[LAK on r²SCAN geometries] amorphous InGaZnO4 (cooled at 270 K/ps), Zn atom (bonded to 4 O at 1.90 to 2.19 Å), defect-free, quenched sample 5 (remark: such values missed their lab check; a learned potential made the glass): nuclear quadrupole coupling constant C_Q of ⁶⁷Zn = -32.1 MHz
[DFT-r2SCAN] amorphous In-Zn oxide (In:Zn = 1:3), Zn atom (bonded to 5 O; to 4 O without the defect; 3.98 Å from the defect) at an O vacancy (charge +2; the missing O was bonded to 1 In and 3 Zn; nearest metals In at 2.1 Å, Zn at 2.3 Å, Zn at 2.7 Å, Zn at 3.1 Å and Zn at 3.2 Å) (remark: such values missed their lab check; a learned potential made the glass): nuclear quadrupole coupling constant C_Q of ⁶⁷Zn = -24.7 MHz, EFG tensor asymmetry = 0.53
[DFT-r2SCAN] In-Ga-Zn oxide (amorphous, 1:3:2 metal atomic ratio), Zn atom (bonded to 5 O; 2.40 Å from the defect) at interstitial H (charge +1; as a hydroxyl; nearest metals Zn at 2.4 Å, In at 2.5 Å, In at 2.8 Å, Ga at 2.9 Å and Zn at 2.9 Å) (remark: such values missed their lab check; a learned potential made the glass): nuclear quadrupole coupling constant C_Q of ⁶⁷Zn = -23.2 MHz, EFG tensor asymmetry = 0.51
[HSE06 on r²SCAN geometries] amorphous In-Ga-Zn oxide (In:Ga:Zn = 1:3:6), Zn atom (neighbours O at 1.84, 1.91 and 1.95 Å; nearest metal Zn at 2.90 Å; 2.45 Å from the defect) at an O vacancy (charge +2; the missing O was bonded to 1 In, 1 Ga and 1 Zn; nearest metals Ga at 2.3 Å, Zn at 2.4 Å, In at 2.5 Å, Ga at 2.7 Å and Zn at 3.2 Å) (remark: such values missed their lab check; a learned potential made the glass): nuclear quadrupole coupling constant C_Q of ⁶⁷Zn = 48.9 MHz, EFG tensor asymmetry = 0.67
[HSE06 on r²SCAN geometries] In-Ga-Zn oxide (amorphous, 5:1:6 metal atomic ratio), Zn atom (bonded to 5 O; 3.81 Å from the defect) at interstitial H (charge +1; as a hydroxyl; nearest metals Zn at 2.5 Å, In at 2.6 Å, In at 2.7 Å, In at 3.1 Å and Ga at 3.2 Å) (remark: such values missed their lab check; a learned potential made the glass): nuclear quadrupole coupling constant C_Q of ⁶⁷Zn = -28.7 MHz
[HSE06 on r²SCAN geometries] In-Ga-Zn oxide (amorphous, 1:1:4 metal atomic ratio), Zn atom (bonded to 4 O; 3.63 Å from the defect) at an O vacancy (charge +2; the missing O was bonded to 1 In and 3 Zn; nearest metals Zn at 1.9 Å, Zn at 2.1 Å, In at 2.2 Å, Zn at 2.5 Å and Zn at 3.6 Å) (remark: such values missed their lab check; a learned potential made the glass): nuclear quadrupole coupling constant C_Q of ⁶⁷Zn = -19.1 MHz